Task: estimate the r²SCAN result for intermetallic TiFe4Au in F-43m, #216.
Answer: ΔH_f -0.1 eV per atom

Q: What does r²SCAN give for platinum indium germanide (Pt12In3Ge) in P4/mmm, #123?
A: The ΔH_f is -0.4 eV per atom.

Task: estimate the r2SCAN+rVV10 result for barium gallium zirconium chloride (BaGa2ZrCl8) in P2/m, #10.
Answer: ΔH_f -1.9 eV per atom

Q: What does r2SCAN+rVV10 give for Tl3UGe2Se6 in C2/m?
A: The ΔH_f is -0.7 eV per atom.